Simulation summary

Within HSE06 on r2SCAN geometries, an O atom (bonded to 4 Zn at 1.92 to 2.02 Å) (the higher in coupling of 2 such) in non-crystalline In-Zn oxide of metal composition In:Zn = 1:5 (melt-quench model no. 2, without defects) (remark: such values missed their lab check; a learned potential made the glass) is found to have a C_Q(¹⁷O) of 1.71 MHz.

A Zn atom (neighbours O at 1.93, 2.01, 2.09 and 2.17 Å; nearest metal Zn at 2.92 Å; 2.03 Å from the defect) at an O vacancy (charge +2; the missing O was bonded to 1 In, 1 Ga and 2 Zn; nearest metals Zn at 2.0 Å, Zn at 2.3 Å, In at 2.6 Å, Ga at 2.9 Å and Ga at 3.2 Å) in amorphous In-Ga-Zn oxide (In:Ga:Zn = 5:1:3) was studied in DFT-r2SCAN (remark: such values missed their lab check; a learned potential made the glass; includes a lasting rearrangement of the glass), where its ⁶⁷Zn C_Q equals 48.3 MHz and its asymmetry parameter of the nuclear quadrupole interaction equals 0.44.

Within LAK on r2SCAN geometries, a Ga atom (bonded to 4 O; 2.80 Å from the defect) at interstitial H (charge -1; as H on metal; nearest metals In at 1.9 Å, In at 2.0 Å, Ga at 2.7 Å, Ga at 2.8 Å and Zn at 3.0 Å) in amorphous InGaZnO$_4$ cooled from the melt at 3 K/ps (remark: such values missed their lab check; a learned potential made the glass; usually not the lowest form at this charge) is found to have a ⁷¹Ga quadrupolar coupling constant C_Q of 22.9 MHz.

(cyclopentadienyl)tris(dimethylamido)hafnium adsorbed on amorphous WO$_3$ with an OH density of 4.1 nm⁻², as a model of native W oxide (in-plane cell area 1.46 nm², pressure of the gas 10 Pa) was studied in transition-state theory on HSE06-D3(BJ)//r2SCAN+rVV10 (remark: not checked against measurements; one patch of a glass that a learned potential made), where its log10 θ$_{eq}$ of the intact molecule at 250 °C, neglecting reactions equals -4.0.

the surface reaction SiH$_2$F$_2$_ads → SiH$_2$F_ads + F_ads on C54-type TiSi$_2$(131) terminated by both Si and Ti atoms (axis convention a < b < c) was studied in harmonic transition-state theory on optB88-vdW//rev-vdW-DF2 (remark: the same calculation in rev-vdW-DF2 missed its lab check on barriers), where its 200 °C forward rate constant, log10(k/s⁻¹) equals 11.8, its 300 °C forward rate constant, log10(k/s⁻¹) equals 12.0, its 400 °C forward rate constant, log10(k/s⁻¹) equals 12.1, its 300 °C reverse rate constant per site at unit coverages, log10(k/s⁻¹) equals 3.3 and its common logarithm of the reaction probability per molecule striking the surface from the gas at 300 °C equals 0.0.

Within DFT-HSE06, monoclinic (P21/c) HfO2 with Zr on 25% of the cation sites, with the dopants filling adjacent cation planes in turn, normal to the polar phase's c axis (stress-free, Hf24Zr8O64 cell) (remark: not checked against measurements) is found to have an average high-frequency dielectric constant ε$_∞$ of 4.33.

Within ωB97M-V//ωB97X-D3(BJ), gaseous CrCp (name: (cyclopentadienyl)chromium) is found to have a Cr 4s component of the MO hosting the attached electron after geometry relaxation of the anion of 77 %, a Cr 3d component of the MO hosting the attached electron after geometry relaxation of the anion of 9 %, a fraction of the relaxed anion's excess-electron orbital outside the occupied free-atom shells of 10 % and an rms radius of the anion orbital holding the extra electron after geometry relaxation of 2.4 Å.

The (H$_{i}$ + Ga$_{Ge}$) complex in tetragonal germanium oxide (charge 0, C1 symmetry, local vibrational mode: the 2nd highest of 3, a bend or wag of H across its bond to O) was studied in RPBE at r2SCAN's lattice, where its ν$_{harm}$ equals 1259 1/cm.

Within DFT-PBEsol, wurtzite AlN in which Hf replaces 4.17% of the cations and C replaces 4.17% of the anions (no applied stress, one quasirandom Al$_{46}$Hf$_2$C$_2$N$_{46}$ supercell, single-domain homogeneous reversal by way of the h-BN-type structure) (remark: not checked against measurements) is found to have a ferroelectric switching barrier of 172.6 meV per formula unit, an energy of the switched state relative to the initial state, with the dopant sites unchanged of 6.9 meV per formula unit and a ferroelectric polarization P$_s$ along c, half of the total reversal 2P_s of 128.4 μC cm⁻².

wurtzite Al0.67Sc0.33N with Gd on 12.5% of the cation sites (stress-free, one quasi-random Al26Sc16Gd6N48 cell) was studied in DFT-r2SCAN (remark: the same calculation in r2SCAN+rVV10 missed its lab check), where its piezoelectric coupling coefficient k$_t$^2 equals 19.9 %.

Within scalar-relativistic CCSD(T), an isolated pair of neutral C and Sn atoms (lowest electronic state found, head-on collision, by centre-of-mass energy) (remark: not checked against measurements) is found to have an internuclear separation at closest approach for E = 1 eV of 1.527 Å, an internuclear separation at closest approach for E = 3 eV of 1.455 Å, an internuclear separation at closest approach for E = 10 eV of 1.307 Å, an internuclear separation at closest approach for E = 30 eV of 1.105 Å, an internuclear separation at closest approach for E = 100 eV of 0.848 Å and an internuclear separation at closest approach for E = 300 eV of 0.634 Å.

the reaction Sc(Me-amd)Cp2(g) + 2 [AlI3]2(g) + 5 H2(g) → Al3Sc(s) + AlCp(g) + CpH(g) + CH3NCCH2(g) + HCN(g) + 12 HI(g) (Me-amd: N,N'-dimethylacetamidinate) was studied in optB88-vdW//rev-vdW-DF2 (remark: this method missed its lab check, putting depositions too far uphill), where its reaction energy without zero-point or thermal corrections equals 20.46 eV, its reaction free energy at 200 °C with each gas at 1 bar equals 13.82 eV, its reaction free energy at 300 °C with each gas at 1 bar equals 12.62 eV and its reaction free energy at 400 °C with each gas at 1 bar equals 11.44 eV.

interstitial N inside the layer in free-standing monolayer ZrNCl (β) was studied in r2SCAN+rVV10 (remark: not checked against measurements), where its binding energy of the free neutral atom to the sheet (positive if bound) equals 1.29 eV.

Within r2SCAN+rVV10, one Sc atom on suspended graphene bearing a triple-vacancy defect (adsorbed state, 69-atom supercell of the sheet) is found to have an electron work function at the surface on the atom's side of 4.22 eV.

a free-standing (112) film of 8 cation layers cut from tetragonal (P42/nmc) HfO2 (indexed on a 3.6 × 3.6 × 5.2 Å cell, with 3 × (O replaced by 2 F) on each face per 36 Å² cell) was studied in one-shot HSE06 on r2SCAN+rVV10 orbitals and geometries (remark: not checked against measurements; the film left that phase as it relaxed, and what it became depends on the search), where its surface excess energy per unit area, averaged over the top and bottom surfaces and referenced to the crystal and free HF and H$_2$O at 0 K equals -1.220 J m⁻², its relative energy ΔE with the bulk m-phase (P21/c) and isolated HF and H$_2$O at 0 K as reference states equals -190.6 meV per cation and its reaction energy relative to the bare film per O replaced by 2 F, consuming HF and releasing H$_2$O (negative if favorable) equals -2.204 eV.

BCl2 adsorbed on Ru(0001) was studied in rev-vdW-DF2 (remark: this method missed its lab check; some starts fell apart, so it may be short-lived), where its formation energy (gas-phase references: HCl, BH$_3$, H$_2$) equals -3.28 eV.

Within ωB97M-V//r2SCAN+rVV10, bis(ethylcyclopentadienyl)ruthenium adsorbed on AlN(0001) with 3/4 ML NH$_2$ and 1/4 ML NH$_3$ on the top-layer Al atoms (1.00 nm² surface unit cell) (remark: not checked against measurements; crowded by its periodic images; the polar slab has an unscreened field) is found to have an E$_{ads}$ of the molecule (negative = bound) of -0.94 eV.

an adlayer of HCOO on Ir(111) (1.03 nm² cell) was studied in optB88-vdW//rev-vdW-DF2, where its average formation energy ΔE$_{form}$ per adsorbed species at 1.0 adsorbates/nm², with gaseous H$_2$O, CH$_4$ and H$_2$ as references equals 0.99 eV, its average formation energy ΔE$_{form}$ per adsorbed species at 2.9 adsorbates/nm², with gaseous H$_2$O, CH$_4$ and H$_2$ as references equals 0.94 eV, its average formation energy ΔE$_{form}$ per adsorbed species at 4.8 adsorbates/nm², with gaseous H$_2$O, CH$_4$ and H$_2$ as references equals 0.91 eV, its average formation energy ΔE$_{form}$ per adsorbed species at 5.8 adsorbates/nm², with gaseous H$_2$O, CH$_4$ and H$_2$ as references equals 0.90 eV, its average formation energy ΔE$_{form}$ per adsorbed species at 6.8 adsorbates/nm², with gaseous H$_2$O, CH$_4$ and H$_2$ as references equals 0.90 eV and its average formation energy ΔE$_{form}$ per adsorbed species at 7.8 adsorbates/nm², with gaseous H$_2$O, CH$_4$ and H$_2$ as references equals 0.90 eV.

Within scalar-relativistic ωB97M-V, a pair of neutral P and Cu atoms in vacuum (lowest state found, impact parameter b = 0, vs. E$_{cm}$) (remark: not checked against measurements) is found to have an internuclear separation at closest approach for E = 1 eV of 1.609 Å, an internuclear separation at closest approach for E = 3 eV of 1.523 Å, an internuclear separation at closest approach for E = 10 eV of 1.351 Å, an internuclear separation at closest approach for E = 30 eV of 1.134 Å, an internuclear separation at closest approach for E = 100 eV of 0.884 Å and an internuclear separation at closest approach for E = 300 eV of 0.685 Å.

interstitial O in amorphous In-Ga oxide (In:Ga = 1:5) (at a site where it rests at charge 0 as a peroxide ion, with O bonded to Ga at 1.97 Å, Ga at 2.01 Å, and O bonded to Ga at 1.92 Å, Ga at 2.02 Å) was studied in DFT-r2SCAN (remark: a learned potential made the glass; not checked against measurements, and a related check on crystals missed; the RPA puts such levels lower in energy; one site in one model), where its E$_c$ − ε(0/2-) equals 1.07 eV.

Within DD-RSH-CAM, W$_{i}$ in alpha-gallia [R$\bar{3}$c] (remark: this charge state isn't settled) is found to have a nearest-neighbour distance d$_{NN}$ of W (neighbour: O), charge +6 of 1.78 Å, a nearest-neighbour distance d$_{NN}$ of W (neighbour: O), charge +5 of 1.79 Å, a nearest-neighbour distance d$_{NN}$ of W (neighbour: O), charge +4 of 1.85 Å, a nearest-neighbour distance d$_{NN}$ of W (neighbour: O), charge +3 of 2.00 Å and a nearest-neighbour distance d$_{NN}$ of W (neighbour: O), charge +2 of 2.08 Å.

Within transition-state theory on r2SCAN+rVV10, a single Ir adatom at a B step (with a triangular microfacet) of Cu(111) (remark: this method missed its lab check on barriers; the adatom is metastable, as it's lower once it enters or rearranges the surface) is found to have a step-edge diffusion hop rate per path along the lower side of the step at 25 °C of 1700 s⁻¹, a step-edge diffusion hop rate per path along the lower side of the step at 100 °C of 110000 s⁻¹, a step-edge diffusion hop rate per path along the lower side of the step at 250 °C of 1.3e+07 s⁻¹ and a step-edge diffusion hop rate per path along the lower side of the step at 400 °C of 1.9e+08 s⁻¹.

Within B2GP-PLYP-D3(BJ)//ωB97X-D3(BJ), the gas-phase dissociative ionization e⁻ + AlH2(vinyl) → AlH(vinyl) + H⁺ + 2 e⁻ (remark: not checked against measurements) is found to have an E$_{th}$ (thermochemical, 0 K) of 17.12 eV.

Within DFT-r2SCAN, an O atom (bonded to 1 In, 2 Ga and 1 Zn; 3.44 Å from the defect) at interstitial H (charge +1; as a hydroxyl; nearest metals In at 2.3 Å, Ga at 2.6 Å, In at 2.6 Å, In at 2.7 Å and Ga at 2.9 Å) in amorphous In-Ga-Zn oxide (In:Ga:Zn = 2:2:1) (remark: such values missed their lab check; a learned potential made the glass) is found to have a C_Q(¹⁷O) of 3.16 MHz and an asymmetry parameter of the nuclear quadrupole interaction of 0.42.